{"formula": "GaAl3SbAs3", "sg": "R3m", "case": "-3.6% uniaxial strain along [1-100], other dimensions held", "xc": "mBJ", "theoretical energy gap [eV]": 0.67}
{"formula": "ordered Hf0.5Zr0.5S2", "sg": "P-3m1, trigonal", "case": "+2.25% biaxial strain in (0001), no Poisson relaxation", "xc": "LDA", "theoretical energy gap [eV]": 0.68}
{"formula": "ordered Ga0.6Al0.4P0.4Sb0.6", "sg": "R3m, rhombohedral", "case": "+2.25% [11-20]/[1-100] shear strain", "xc": "r2SCAN", "mean nearest-neighbor separation [Å]": 2.488, "shortest P–neighbor distance in the first coordination shell [Å]": 2.373, "maximum distance from P to its first-shell neighbors [Å]": 2.506}
{"formula": "ZnHg2STe2", "sg": "Cm, monoclinic", "xc": "PET-MAD-S 1.6 (machine-learned potential)", "bulk modulus K [GPa]": 47}
{"formula": "AlCsTe2", "sg": "C2, monoclinic", "xc": "PBEsol", "Debye temperature derived from elastic moduli [K]": 89.68}
{"formula": "ordered RbI0.5Cl0.5", "sg": "Amm2, orthorhombic", "xc": "r2SCAN", "ΔH_f [eV atom⁻¹]": -1.99}
{"formula": "ordered BeSnP0.5As1.5", "sg": "C2, monoclinic", "case": "under biaxial strain of -1.5% in the (001) plane", "xc": "mBJ", "theoretical energy gap [eV]": 1.16}
{"formula": "Sb2Se2Te", "sg": "R-3m", "case": "-3% uniaxial strain along [11-20]", "xc": "rVV10", "remark": "without LO-TO splitting", "highest optical phonon frequency at Γ [cm^-1]": 182}